DFT results

At the r2SCAN meta-GGA level, P occupying a lattice site of Si with additional H near the interface between a film of HfO₂ and its Si(001) substrate (interface 1 (HfO₂ on the upper Si(001) face), 8.5 Å into the Si) (remark: one site in one model; the passivant doesn't stay bonded at the defect; not checked against measurements) shows a binding energy (positive if bound) relative to interstitial H 7.9 Å into the Si (Fermi level at the VBM of Si) of -0.38 eV, a binding energy (positive if bound) relative to interstitial H 7.9 Å into the Si (Fermi level at mid-gap of Si) of 0.30 eV and a binding energy (positive if bound) relative to interstitial H 7.9 Å into the Si (Fermi level at the CBM of Si) of 0.68 eV.